PET-MAD-S 1.6 (machine-learned potential) predicts that triclinic Cd5MgS4Te2 (#1) has a bulk modulus of 51 GPa.
WC gives rhombohedral GaHgSe2 (#166) a density of states within about 0.2 eV of the Fermi level of 0.187 states/eV per atom and a mean Fermi velocity of 11.71 10⁵ m/s.
optB88-vdW gives tetragonal V2NbTa3C6 (#99) a density of states within about 0.4 eV of the Fermi level of 0.483 states/eV per atom.
DFT-LDA gives rhombohedral AlTe (#160) a formation energy of -0.3 eV/atom.
DFT (PBEsol) predicts that CuSiAsTe (R3m) has a lowest optical phonon at the zone centre (negative if imaginary) of 50.54 cm⁻¹.
AM05 gives tetragonal Au4Ti (#87) a volume of 17 Å³/atom.
DFT (PBEsol) gives rhombohedral MoWO6 (#160) (remark: without LO-TO splitting) a highest zone-center phonon of 1041 cm-1.
optB86b-vdW gives hexagonal Pt6SrB2 (#191) a density of states within about 0.2 eV of the Fermi level of 0.280 states/eV per atom.
DFT (PBEsol) predicts that tetragonal AlGaN2 (#123) (at 6 GPa) has a calculated band gap of 1.2 eV.
DFT (r2SCAN) predicts that ZnHgSe2 (Cm) has a density of 6.780 g/cm³, a mean distance to the nearest neighbour of 2.512 Å, a lattice constant a of 15.46 Å, a lattice constant b of 4.159 Å, a lattice constant c of 7.269 Å and a β of the conventional cell of 117.4 °.
DFT (r2SCAN) gives AgAu2Al (P63/mmc) a density of states within about 0.2 eV of the Fermi level of 0.325 states/eV per atom.
DFT-LDA gives tetragonal K2RbFrOI2 (#107) a calculated band gap of 1.1 eV.
DFT (PBEsol) predicts that hexagonal Rh3Ir (#187) has a resistivity from phonons at 300 K (in the basal plane) of 10.34 μΩ cm, a resistivity from phonons at 300 K (along c) of 7.380 μΩ cm, an electron-phonon coupling constant λ of 0.494 and an electrons' mean free path at 300 K of 4.863 nm.
rev-vdW-DF2 gives trigonal Al2LuSi2 (#164) a lowest optical phonon at the zone centre (negative if imaginary) of 93.74 cm⁻¹.
SevenNet-l3i5 (machine-learned potential) predicts that orthorhombic LuGeBi (#63) has a shear modulus (Hill average) of 19.23 GPa, a Young's modulus (Hill average) of 52.55 GPa, a Poisson's ratio (Hill average) of 0.366, a longitudinal speed of sound in a polycrystal of 3.006 km/s, a transverse speed of sound in a polycrystal of 1.382 km/s and an elastic Debye temperature of 158.3 K.
r2SCAN+SOC predicts that trigonal In2MoZr3C2 (#156) has a formation energy of -0.7 eV/atom.
HSE03 predicts that TiSn3S3Se5 (P3m1) has a calculated band gap of 0.9 eV.
optB88-vdW predicts that PbFeO3 (Pm-3m) has a volume of 11 Å³/atom.
DFT (PBEsol) gives tetragonal Cu2ScLaO2Te2 (#99) a volume of 18 Å³/atom.
hybrid DFT (HSE06) gives D03 AlCu3 (+2% uniaxial strain along [001], other dimensions held) a lowest optical phonon at the zone centre (negative if imaginary) of 144.9 cm⁻¹.
DFT (PBEsol) gives orthorhombic Au2Y2Te (#38) a volume of 26 Å³/atom.
SevenNet-l3i5 (machine-learned potential) gives orthorhombic AuY (#63) a lowest optical phonon at the zone centre (negative if imaginary) of 53.98 cm⁻¹.
hybrid DFT (HSE06) gives monoclinic Sn2Cd2AsP2Sb (#5) a formation energy of -0.1 eV/atom.
DFT (r2SCAN) predicts that Sc2SbAsO6 (R3m) has a formation energy of -2.6 eV/atom.